Simulation summary

Formula & Symmetry & Case & Method & Calculated minimum direct energy gap [eV] \\
\hline
Ge8 S3 Se4 Te1 & #6 & +4.5% shear strain between [001] and [010] & PBE0@PBE & 1.660 \\